{"compound": "Ba2Sr4PbSnO2", "space_group": "P-4m2", "method": "DFT-LDA", "volume per atom [Å³/atom]": 27.5}